Computed values

r2SCAN+U gives Cu5O2(SeO3)2Cl2 (P21/c) a magnetic moment of 0.00 μ_B/atom.

r²SCAN predicts that TiNi15Al4 (P4/mmm) has a magnetic moment of 0.17 μ_B/atom.

r²SCAN predicts that Sc5Fe2Au (I4/mcm) has a magnetic moment of 0.20 μ_B/atom.

r2SCAN+rVV10 gives Na4Sc3CrTe8 (R-3m) a magnetic moment of 0.00 μ_B/atom.

r²SCAN predicts that CoNiPd6 (P4/mmm) has a magnetic moment of 0.65 μ_B/atom.

r²SCAN gives Li3Sc2PuS6 (C2/m) a magnetic moment of 0.00 μ_B/atom.

r²SCAN gives LiMgCdF6 (P42nm) a magnetic moment of 0.11 μ_B/atom.

r²SCAN gives Li2MnS3 (C2/m) a magnetic moment of 0.00 μ_B/atom.

r²SCAN gives Sr3Ca12La (P4/mmm) a magnetic moment of 0.00 μ_B/atom.

r2SCAN+U gives PaUTi2O8 (P1) a magnetic moment of 0.00 μ_B/atom.

r2SCAN+U predicts that AlNpO3 (R-3c) has a magnetic moment of 0.00 μ_B/atom.

r2SCAN+U predicts that Pb2CeFeO6 (R3) has a magnetic moment of 0.00 μ_B/atom.

r²SCAN gives La7Pt2Ge2 (Imm2) a magnetic moment of 0.28 μ_B/atom.

r2SCAN+U gives Cu3MnO6 (P21/c) a magnetic moment of 0.00 μ_B/atom.

r²SCAN predicts that CrFe2Ir3 (Cmmm) has a magnetic moment of 0.00 μ_B/atom.

r2SCAN+rVV10 gives SrGdAuTe2Se (Cmcm) a magnetic moment of 0.00 μ_B/atom.

r2SCAN+U gives ScIn2CrO6 (R3) a magnetic moment of 0.00 μ_B/atom.

r²SCAN gives Y3Fe7Cu2 (R-3m) a magnetic moment of 1.25 μ_B/atom.

r2SCAN+U predicts that K2FeP2O6 (C2/m) has a magnetic moment of 0.00 μ_B/atom.

r²SCAN gives CeCu2Si2 (I4/mmm) a magnetic moment of 0.00 μ_B/atom.

r²SCAN predicts that V2Se3 (P1) has a magnetic moment of 0.80 μ_B/atom.

r2SCAN+rVV10 gives TiVS4 (C2/m) a magnetic moment of 0.17 μ_B/atom.

r²SCAN predicts that Cs2RbZnF6 (Fm-3m) has a magnetic moment of 0.10 μ_B/atom.

r2SCAN+U predicts that NaNi2IO6 (R3) has a magnetic moment of 0.00 μ_B/atom.

r2SCAN+rVV10 predicts that CsRbAs (Pmma) has a magnetic moment of 0.11 μ_B/atom.

r²SCAN gives Ce2BeSiC (P21/m) a magnetic moment of 0.36 μ_B/atom.

r²SCAN gives MgCrRh4In2 (P4/mmm) a magnetic moment of 0.00 μ_B/atom.

r²SCAN gives Ti2RhAl3 (P63/mmc) a magnetic moment of 0.42 μ_B/atom.

r2SCAN+U gives Mn12O7F17 (P1) a magnetic moment of 1.47 μ_B/atom.

r²SCAN gives Ti4Mn3Ru (P4/mmm) a magnetic moment of 0.32 μ_B/atom.

r²SCAN gives Ba12MgAu5 (Immm) a magnetic moment of 0.06 μ_B/atom.

r²SCAN gives Co2GaAl (Fm-3m) a magnetic moment of 0.00 μ_B/atom.